* orthorhombic Ti2NbSb (titanium niobium antimonide) in Ama2, -2.25% (001) biaxial strain: PET-OMat-S (machine-learned potential) total energy per atom referenced to zero strain 8.922 meV per atom, avg. in-plane stress (+ = tension) -3.753 GPa
* rhombohedral Mo3Te4 (molybdenum telluride) in R-3: PET-OMat-S (machine-learned potential) bulk modulus K 37 GPa
* monoclinic Mg2Cd2HgTe5 (magnesium cadmium mercury telluride) in Cm, +2% (001) biaxial strain: LDA hole effective mass (harmonic mean over directions) 0.210 m_e
* CdZn5S6 in R3, +3% uniaxial strain along [11-20]: SOGGA electron effective mass m* 0.15 m_e